DFT results

[PBEsol] CoMnLa2Si6 (Amm2) (remark: without LO-TO splitting): highest zone-center phonon = 401 cm-1
[vdW-DF-cx] IrTaGe (P-6m2): density of states within about 0.2 eV of the Fermi level = 0.279 states/eV per atom
[PET-OMAD-S (machine-learned potential)] MgBeO2 (Cm): transverse speed of sound in a polycrystal = 3.903 km/s, elastic Debye temperature = 622.9 K
[PBEsol] zircon-type ZrSiO4, +4.5% biaxial strain in the (110) plane: energy relative to the unstrained cell = 40.73 meV/atom, mean in-plane stress, positive in tension = 12.88 GPa
[r2SCAN] BaAu2GaGe (I-4m2): lowest optical phonon at the zone centre (negative if imaginary) = 56.91 cm⁻¹
[PBEsol] Ti6Mn3TlSn2 (Cmmm) (remark: without LO-TO splitting): highest zone-center phonon = 303 cm-1
[HSE06] SnMgPb2Te4 (R-3m): theoretical band gap = 0.70 eV
[PBEsol] AgGeP2 (I-42d): lowest optical phonon at the zone centre (negative if imaginary) = 62.42 cm⁻¹
[RS-DDH] F (Fmmm), at 1 GPa: theoretical band gap = 10.57 eV
[MACE-MPA-0 (machine-learned potential)] Pd9Fe2Hf (P-3m1) (remark: not the ground state): bulk modulus = 170 GPa
[HSE06] La2TeH4 (R-3m): theoretical band gap = 2.57 eV
[r2SCAN] Bi2Sc3Se (Immm): density = 7.031 g/cm³, mean distance to the nearest neighbour = 2.866 Å, lattice constant a = 4.094 Å, lattice constant b = 5.872 Å, lattice constant c = 12.41 Å, mean distance from the Bi site to its 6 nearest neighbours = 2.964 Å
[BLYP+D3(BJ)] GaAlNP (R3m), +0.5% biaxial strain in the (0001) plane: energy relative to the unstrained cell = 0.512 meV/atom, mean in-plane stress, positive in tension = 1.031 GPa
[r²SCAN+D3(BJ)] AlN (F-43m): theoretical band gap = 3.99 eV [measured: band gap = 5.34 eV (zinc blende, indirect)]
[r2SCAN] AuRaSeF (P4/nmm), on the lattice of RaAuSF: theoretical smallest direct gap = 0.676 eV
[r2SCAN] AlGa2Sb3 (I-4m2), +3.6% uniaxial strain along [100], other dimensions held: energy relative to the unstrained cell = 11.36 meV/atom, uniaxial stress, positive in tension = 3.414 GPa
[PBEsol] Al3Cu2NiTiY2 (Amm2): bulk modulus = 102 GPa
[HSE06] MgCN2 (P63/mmc), -1.2% uniaxial strain along [1-100]: lattice constant a = 3.242 Å, lattice constant c = 9.419 Å, density = 2.474 g/cm³, mean distance to the nearest neighbour = 1.462 Å, shortest distance from N to its first shell of neighbours = 1.221 Å, longest distance from N to its first shell of neighbours = 1.221 Å
[r2SCAN] Y2O (Fddd): lattice constant a = 6.715 Å, lattice constant b = 6.720 Å, lattice constant c = 10.72 Å, density = 5.323 g/cm³, mean distance to the nearest neighbour = 2.383 Å, mean distance from Y to its 3 nearest neighbours = 2.418 Å
[PBEsol] V3Ta2MoC3 (P3m1): elastic constant C33 = 470.7 GPa, elastic constant C44 = 99.20 GPa, Poisson's ratio (Hill average) = 0.277, longitudinal speed of sound in a polycrystal = 6.538 km/s, transverse speed of sound in a polycrystal = 3.632 km/s, elastic Debye temperature = 527.2 K
[HSE06] Cs6OTe2 (P-3m1): theoretical band gap = 2.61 eV
[r2SCAN] InB4N5 (I-4m2): volume = 7.4 Å³/atom
[HSE06] BaSr (Pm-3m): theoretical band gap = 0.00 eV
[r2SCAN] ScLaSe2 (R-3m): formation energy = -2.02 eV/atom